crystal  symmetry  method  remark  result  lab value
ScTiSb  I4/mmm  r2SCAN+rVV10  -  maximum local magnetic moment 0.77 μ_B; magnetization 0.00 T; magnitude of the spin polarisation P at the Fermi energy 0.00 %; E(lowest non-FM order) − E(FM) -17.4 meV per magnetic atom  -
BiCo2O6  P-31m  r2SCAN+rVV10  -  maximum local magnetic moment 0.39 μ_B; magnetization 0.15 T; magnitude of the spin polarisation P at the Fermi energy 78 %; E(lowest non-FM order) − E(FM) 5 meV per magnetic atom  -
Y15VO16(O2)8  No. 8  r²SCAN  the magnetic order is undecided  maximum local magnetic moment 1.58 μ_B; magnetization 0.04 T; E(lowest non-FM order) − E(FM) 0.0 meV per magnetic atom  -
Mg3NiO4  No. 221  r²SCAN  -  maximum local magnetic moment 1.55 μ_B; magnetization 0.00 T; E(lowest non-FM order) − E(FM) -212 meV per magnetic atom  -
Y2GaSi  No. 38  r²SCAN  -  maximum local magnetic moment 0.11 μ_B; magnetization 0.00 T; magnitude of the spin polarisation P at the Fermi energy 0.00 %; E(lowest non-FM order) − E(FM) -13 meV per magnetic atom  -
Ca7MnZr8(BO3)16  R-3  r²SCAN  the magnetic order is undecided  maximum local magnetic moment 4.37 μ_B; magnetization 0.06 T; E(lowest non-FM order) − E(FM) 0.0 meV per magnetic atom  -
Ca8Mn8ZrSi7O32  No. 8  HSE  -  maximum local magnetic moment 4.27 μ_B; magnetization 0.00 T; E(lowest non-FM order) − E(FM) -9 meV per magnetic atom  -
monoclinic Mo9O26  No. 13  r2SCANh  -  maximum local magnetic moment 0.12 μ_B; magnetization 0.02 T  -
ZrMnGe  Pnma  r2SCAN+rVV10  -  maximum local magnetic moment 3.42 μ_B; magnetization 0.00 T; magnitude of the spin polarisation P at the Fermi energy 0.00 %; E(lowest non-FM order) − E(FM) -50 meV per magnetic atom  -
GdBiO3  No. 148  r²SCAN  -  maximum local magnetic moment 6.85 μ_B; magnetization 0.00 T; E(lowest non-FM order) − E(FM) -3 meV per magnetic atom  -
ErMoF6  Fm-3m  r2SCAN+U  4f moments left out  maximum local magnetic moment 1.76 μ_B; magnetization 0.00 T; E(lowest non-FM order) − E(FM) -1 meV per magnetic atom  -
NbIrZn  No. 216  r²SCAN  -  maximum local magnetic moment 0.53 μ_B; magnetization 0.23 T; magnitude of the spin polarisation P at the Fermi energy 2 %; E(lowest non-FM order) − E(FM) 18 meV per magnetic atom  -
CaNi3  P63/mmc  r²SCAN  the magnetic order is undecided  maximum local magnetic moment 0.48 μ_B; magnetization 0.18 T; magnitude of the spin polarisation P at the Fermi energy 18 %; E(lowest non-FM order) − E(FM) 0.0 meV per magnetic atom  -
CaTi3Bi4  No. 164  r²SCAN  the magnetic order is undecided  maximum local magnetic moment 0.90 μ_B; magnetization 0.15 T; magnitude of the spin polarisation P at the Fermi energy 16 %; E(lowest non-FM order) − E(FM) 0.0 meV per magnetic atom  -
RbCrF4  No. 57  r2SCAN+U  -  maximum local magnetic moment 2.36 μ_B; magnetization 0.00 T; E(lowest non-FM order) − E(FM) -11 meV per magnetic atom  -
Hf3Al2N  No. 213  r²SCAN  -  maximum local magnetic moment 0.05 μ_B; magnetization 0.05 T; magnitude of the spin polarisation P at the Fermi energy 42 %  -
MgRuO4  No. 13  r²SCAN  -  maximum local magnetic moment 0.82 μ_B; magnetization 0.00 T; E(lowest non-FM order) − E(FM) -55 meV per magnetic atom  -
Gd3Pd2  Pbam  r²SCAN  the magnetic order is undecided  maximum local magnetic moment 7.20 μ_B; magnetization 0.00 T; magnitude of the spin polarisation P at the Fermi energy 0.00 %; E(lowest non-FM order) − E(FM) -2 meV per magnetic atom  -
Ni2MnTe3  No. 194  rev-vdW-DF2  -  maximum local magnetic moment 3.58 μ_B; magnetization 0.00 T; magnitude of the spin polarisation P at the Fermi energy 0.00 %; E(lowest non-FM order) − E(FM) -15 meV per magnetic atom  -
Ba2CrMoO6  No. 225  r²SCAN  -  maximum local magnetic moment 2.26 μ_B; magnetization 0.18 T; magnitude of the spin polarisation P at the Fermi energy 100 %; E(lowest non-FM order) − E(FM) 128 meV per magnetic atom  -
MnSn4  No. 139  r²SCAN  -  maximum local magnetic moment 3.74 μ_B; magnetization 0.32 T; magnitude of the spin polarisation P at the Fermi energy 15 %; E(lowest non-FM order) − E(FM) 36 meV per magnetic atom  -
La4Ir  I41/amd  r²SCAN  the magnetic order is undecided  maximum local magnetic moment 0.06 μ_B; magnetization 0.05 T; magnitude of the spin polarisation P at the Fermi energy 16 %  -
Co2Mn3O8  No. 31  r²SCAN  -  maximum local magnetic moment 2.49 μ_B; magnetization 0.27 T; E(lowest non-FM order) − E(FM) -93 meV per magnetic atom  -
SrV2O5  No. 59  r2SCAN+U  -  maximum local magnetic moment 0.71 μ_B; magnetization 0.00 T; E(lowest non-FM order) − E(FM) -16 meV per magnetic atom  -
zeta-Mn2N  Pbcn  r²SCAN  -  maximum local magnetic moment 3.20 μ_B; magnetization 0.00 T; magnitude of the spin polarisation P at the Fermi energy 0.00 %; E(lowest non-FM order) − E(FM) -184 meV per magnetic atom  ordered moment 1.6 μB (orthorhombic, for Mn, 120 K)
orthorhombic chromium(III) molybdate  No. 60  r2SCAN+U  -  maximum local magnetic moment 2.36 μ_B; magnetization 0.00 T; E(lowest non-FM order) − E(FM) -9 meV per magnetic atom  -
Dy2MgCo2  No. 71  r²SCAN  4f moments left out  maximum local magnetic moment 1.20 μ_B; magnetization 0.00 T; magnitude of the spin polarisation P at the Fermi energy 0.00 %; E(lowest non-FM order) − E(FM) -70 meV per magnetic atom  -
Li4EuIn  No. 139  r²SCAN  -  maximum local magnetic moment 7.02 μ_B; magnetization 0.59 T; magnitude of the spin polarisation P at the Fermi energy 29 %; E(lowest non-FM order) − E(FM) 9 meV per magnetic atom  -
Zr4CoCu  No. 124  r²SCAN  the magnetic order is undecided  maximum local magnetic moment 0.20 μ_B; magnetization 0.00 T; magnitude of the spin polarisation P at the Fermi energy 0.00 %; E(lowest non-FM order) − E(FM) 0.0 meV per magnetic atom  -
cubic antiperovskite MgNi3C  -  r²SCAN  the magnetic order is undecided  maximum local magnetic moment 0.17 μ_B; magnetization 0.12 T; magnitude of the spin polarisation P at the Fermi energy 66 %; E(lowest non-FM order) − E(FM) 2 meV per magnetic atom  -
Mo2Co21B6  No. 225  r²SCAN  -  maximum local magnetic moment 2.12 μ_B; magnetization 1.03 T; magnitude of the spin polarisation P at the Fermi energy 44 %; E(lowest non-FM order) − E(FM) 20 meV per magnetic atom  -
Mg4FeO5  No. 12  r2SCAN+U+rVV10  -  maximum local magnetic moment 3.44 μ_B; magnetization 0.00 T; E(lowest non-FM order) − E(FM) -2 meV per magnetic atom  -